Calculations on ordered Ge₀.₁₂₅Si₀.₈₇₅ (#11) with DFT (r2SCAN) yield an a-axis length of 6.699 Å, a unit cell dimension b of 3.867 Å and a lattice constant c of 12.81 Å.

With DFT-PBEsol, we obtain for YInN₂ (#123) an a-axis length of 3.372 Å, a lattice constant c of 4.770 Å, a density ρ of 7.093 g/cm³, a nearest-neighbor distance averaged over all atoms of 2.385 Å and a separation of the closest pair of atoms of 2.385 Å.

With DFT (r2SCAN), we obtain for HfZr₅N₆ (#12) an a-axis length of 16.83 Å, a unit cell dimension b of 3.231 Å, a lattice constant c of 5.606 Å and an angle β between the conventional lattice vectors a and c of 109.5 deg.

With rev-vdW-DF2, we obtain for a gallium-for-silicon substitution (Ga(Si)) (site 1 of 2) in SiC (#187) (1 of 18 replaced) an a-axis length of 3.113 Å, a lattice constant c of 6.600 Å, a mean dopant–neighbour distance over the 3 closest atoms of 1.891 Å and a relative change in volume per atom of 0.346 %.

Calculations on Ba₂ScTaO₆ (#38) with DFT-PBE yield an a-axis length of 8.391 Å, a unit cell dimension b of 5.878 Å and a lattice constant c of 5.890 Å.

With DFT-PBEsol, we obtain for zincblende Si₀.₅Ge₀.₅ an a-axis length of 5.540 Å, a density ρ of 3.934 g/cm³, a nearest-neighbor distance averaged over all atoms of 2.399 Å and a minimum interatomic distance excluding H atoms of 2.399 Å.

With DFT (r2SCAN), we obtain for N substituting for O (next to 1 Co and 3 Cr) in CoMgCr4O8 (F-43m) (12.5% N) (remark: not the ground state) an a-axis length of 8.332 Å, a mean dopant–neighbour distance over the 4 closest atoms of 1.945 Å and a relative change in volume per atom of -0.890 %.

Calculations on a lead-for-indium substitution (Pb(In)) (site 2 of 3) in ordered In₀.₇₅Ga₀.₂₅P₀.₅As₀.₅ (#1) (1 of 12 replaced) with DFT-PBE yield an a-axis length of 4.231 Å, a unit cell dimension b of 7.331 Å, a lattice constant c of 7.352 Å, a mean dopant–neighbour distance over the 4 closest atoms of 2.736 Å and a relative change in volume per atom of 1.395 %.